{"formula": "Al1 C2 Sn1 Ti6", "sg": "Fm-3m", "xc": "MACE-MPA-0 (machine-learned potential)", "GH [GPa]": 78.73, "E_Hill [GPa]": 200.4, "ω_max(Γ) of the simulation cell [cm-1]": 569.9, "formation energy referenced to the Pm-3m phases of Ti3AlC and Ti3SnC [meV per atom]": -5.030, "isotropic Poisson ratio (VRH)": 0.273, "longitudinal sound speed in the polycrystalline material [km/s]": 6.980}
{"formula": "Au1 Ru2 Y3", "sg": "P4/mmm", "xc": "SevenNet-l3i5 (machine-learned potential)", "GH [GPa]": 28.39, "E_Hill [GPa]": 78.23, "stiffness matrix element C11 [GPa]": 152.8, "stiffness matrix element C12 [GPa]": 87.75, "stiffness matrix element C13 [GPa]": 85.09, "stiffness matrix element C33 [GPa]": 138.0}
{"formula": "Bi1 Cl6 Cu1 Tl1", "sg": "C2", "xc": "PET-OMat-S (machine-learned potential)", "GH [GPa]": 4.93, "E_Hill [GPa]": 12.97, "isotropic Poisson ratio (VRH)": 0.315, "longitudinal sound speed in the polycrystalline material [km/s]": 2.138, "polycrystalline transverse sound velocity [km/s]": 1.112, "θD from elastic constants [K]": 116.8}
{"formula": "V2AgO6", "sg": "P-1", "xc": "PBEsol", "GH [GPa]": 25.15, "E_Hill [GPa]": 61.54, "maximum atom-resolved spin moment [Bohr magnetons]": 0.421, "isotropic Poisson ratio (VRH)": 0.224, "longitudinal sound speed in the polycrystalline material [km/s]": 4.094, "polycrystalline transverse sound velocity [km/s]": 2.443}
{"formula": "Sb1 Se3 Si1", "sg": "R-3", "xc": "PET-OMat-S+D3(BJ) (machine-learned potential)", "GH [GPa]": 14.52, "E_Hill [GPa]": 37.73, "stiffness matrix element C11 [GPa]": 84.83, "stiffness matrix element C12 [GPa]": 41.57, "stiffness matrix element C13 [GPa]": 16.39, "stiffness matrix element C33 [GPa]": 26.01}
{"formula": "Cd2 Hg2 S2 Se1 Te1", "sg": "Amm2", "xc": "PET-OMat-S (machine-learned potential)", "GH [GPa]": 13.86, "E_Hill [GPa]": 37.57, "ω_max(Γ) of the simulation cell [cm-1]": 225.7, "formation energy referenced to the Amm2 phases of Cd4S2SeTe and Hg4S2SeTe [meV per atom]": 3.401, "isotropic Poisson ratio (VRH)": 0.356, "longitudinal sound speed in the polycrystalline material [km/s]": 3.154}
{"formula": "Cd1 Mg1 O3 Zn1", "sg": "C2/m", "xc": "PBEsol", "GH [GPa]": 65.11, "E_Hill [GPa]": 171.6, "isotropic Poisson ratio (VRH)": 0.318}
{"formula": "PtNi2Cu3", "sg": "Cm", "xc": "EAM (force field)", "GH [GPa]": 65.60, "E_Hill [GPa]": 174.0, "isotropic Poisson ratio (VRH)": 0.326, "longitudinal sound speed in the polycrystalline material [km/s]": 4.594, "polycrystalline transverse sound velocity [km/s]": 2.333, "θD from elastic constants [K]": 344.3}
{"formula": "Pd8 Pt1 Sn2", "sg": "Immm", "xc": "MACE-MPA-0 (machine-learned potential)", "GH [GPa]": 41.90, "E_Hill [GPa]": 114.7, "isotropic Poisson ratio (VRH)": 0.369, "longitudinal sound speed in the polycrystalline material [km/s]": 4.192, "polycrystalline transverse sound velocity [km/s]": 1.911, "θD from elastic constants [K]": 249.9}
{"formula": "Nb1 O4 Ti1", "sg": "I4_1md", "xc": "SevenNet-l3i5 (machine-learned potential)", "GH [GPa]": 78.87, "E_Hill [GPa]": 209.7, "stiffness matrix element C11 [GPa]": 390.1, "stiffness matrix element C12 [GPa]": 45.02, "stiffness matrix element C13 [GPa]": 155.0, "stiffness matrix element C33 [GPa]": 364.1}
{"formula": "In2 Mg1 S1 Se1 Te2", "sg": "P1", "xc": "HSE06", "GH [GPa]": 14.53, "E_Hill [GPa]": 36.91, "formation energy referenced to the C2 phases of MgIn2Se2Te2 and MgIn2S2Te2 [meV per atom]": 0.179, "isotropic Poisson ratio (VRH)": 0.270, "longitudinal sound speed in the polycrystalline material [km/s]": 3.160, "polycrystalline transverse sound velocity [km/s]": 1.773}
{"formula": "Cd1 Cs2 O4 Pb1", "sg": "P2/m", "xc": "MACE-MPA-0 (machine-learned potential)", "GH [GPa]": 29.72, "E_Hill [GPa]": 78.00, "ω_max(Γ) of the simulation cell [cm-1]": 443.4, "isotropic Poisson ratio (VRH)": 0.312, "longitudinal sound speed in the polycrystalline material [km/s]": 3.889, "polycrystalline transverse sound velocity [km/s]": 2.032}
{"formula": "Bi3 Sb2 Te2", "sg": "C2/m", "xc": "PET-MAD-S 1.6 (machine-learned potential)", "GH [GPa]": 11.67, "E_Hill [GPa]": 30.63, "isotropic Poisson ratio (VRH)": 0.312, "longitudinal sound speed in the polycrystalline material [km/s]": 2.391, "polycrystalline transverse sound velocity [km/s]": 1.249, "θD from elastic constants [K]": 126.3}
{"formula": "H1 Lu1 Se1", "sg": "P-6m2", "xc": "PBEsol", "GH [GPa]": 76.23, "E_Hill [GPa]": 180.4, "stiffness matrix element C11 [GPa]": 192.6, "stiffness matrix element C12 [GPa]": 51.77, "stiffness matrix element C13 [GPa]": 40.77, "stiffness matrix element C33 [GPa]": 202.2}
{"formula": "Ag7 Al1 Pd1", "sg": "Imm2", "xc": "EAM (force field)", "GH [GPa]": 33.42, "E_Hill [GPa]": 90.54, "ω_max(Γ) of the simulation cell [cm-1]": 226.1, "formation energy referenced to the I4/mmm phases of Pd8Al and Ag8Al [meV per atom]": 23.80, "isotropic Poisson ratio (VRH)": 0.355, "longitudinal sound speed in the polycrystalline material [km/s]": 3.882}
{"formula": "Ga2 Mg6 Pt1", "sg": "P-62m", "xc": "PET-OMat-S (machine-learned potential)", "GH [GPa]": 29.05, "E_Hill [GPa]": 73.82, "stiffness matrix element C11 [GPa]": 108.6, "stiffness matrix element C12 [GPa]": 39.97, "stiffness matrix element C13 [GPa]": 32.29, "stiffness matrix element C33 [GPa]": 70.04}